Calculated properties

HSE06 on r²SCAN geometries run on amorphous In-Zn oxide (In:Zn = 1:1), In atom (neighbours O at 2.12, 2.15, 2.16, 2.18 and 2.23 Å; nearest metal Zn at 3.01 Å; 4.53 Å from the defect) at an O vacancy holding one H (charge 0; as H on metal; the missing O was bonded to 1 In and 2 Zn; nearest metals Zn at 1.6 Å, In at 2.1 Å, Zn at 2.3 Å, In at 2.9 Å and Zn at 3.4 Å) (remark: not checked against measurements; a learned potential made the glass; this method's Ga and In couplings were 30 to 70% too small in two measured radicals; the isotropic part lacks core polarization; this form is never the stable one in HSE06) finished: A_iso(¹¹⁵In) = 78.8 MHz, smallest-magnitude principal value of the ¹¹⁵In hyperfine tensor = 73.0 MHz, second-strongest principal hyperfine coupling to the indium-115 nucleus = 73.4 MHz, principal hyperfine parameter Aii of ¹¹⁵In (largest in magnitude) = 90.0 MHz
r²SCAN+rVV10//rev-vdW-DF2 run on the reaction CH3I* → CH3* + I* on Pt(111) (remark: the same calculation in rev-vdW-DF2 missed its lab check) finished: ETS − EIS, with the adsorbed reactant as initial state = 0.56 eV, transition-state energy referenced to the vapour-phase reactant = -0.70 eV
r2SCAN meta-GGA run on amorphous In2O3, O atom (bonded to 4 In; 2.79 Å from the defect) at an O vacancy holding two H (charge +2; as one H on metal and a hydroxyl; the missing O was bonded to 4 In; nearest metals In at 2.0 Å, In at 2.3 Å, In at 2.4 Å, In at 2.9 Å and In at 4.0 Å) (remark: such values missed their lab check; a learned potential made the glass) finished: NQCC C_Q for ¹⁷O = 5.15 MHz, asymmetry parameter η of the electric field gradient tensor = 0.40
BEEF-vdW on rescaled rev-vdW-DF2 geometries run on interstitial nitrogen just below the aluminum-terminated (100) surface of NiAl, nitrogen overlayer of 4.5 atoms/nm² (3 per cell), most loosely bound atom at its most stable interstitial site 2.15–4.3 Å deep, others left adsorbed (remark: the same calculation in rev-vdW-DF2 missed its lab check on pure metals) finished: E_rel with respect to N_ads = 2.55 eV
PBE0-D3(BJ)//ωB97X-D3(BJ) run on gas-phase oxidative addition IrCp + CH3CH2I → Ir(C2H5)CpI (remark: the same calculation in ωB97M-V missed its lab check on transition metals' reaction enthalpies; strong spin-orbit coupling is left out) finished: ΔHr(T = 298 K) = -389.2 kJ/mol
CCSD(T)//ωB97X-D3(BJ) run on gas-phase dissociation Si(CH2tBu)F3 → Si(CH2tBu)F2 + F (remark: not checked against measurements) finished: bond dissociation energy (BDE) at 0 K = 7.08 eV
DFT-LDA run on P21/c monoclinic ZrO2 in which N occupies 3.12% and Cl occupies 3.12% of the anion sites, Zr32O60N2Cl2 periodic cell, no epitaxial constraint, relaxed lattice (remark: not checked against measurements) finished: mean high-frequency relative permittivity = 5.49
r2SCAN meta-GGA run on underdense amorphous InGaZnO4 of density 5.24 g/cm³, Zn atom (bonded to 5 O; 3.42 Å from the defect) at interstitial H (charge +1; as a hydroxyl; nearest metals Ga at 2.4 Å, In at 2.6 Å, Zn at 2.7 Å, Ga at 2.9 Å and Zn at 3.4 Å) (remark: such values missed their lab check; a learned potential made the glass) finished: ⁶⁷Zn quadrupole coupling constant (C_Q) = 17.1 MHz, asymmetry parameter η of the electric field gradient tensor = 0.49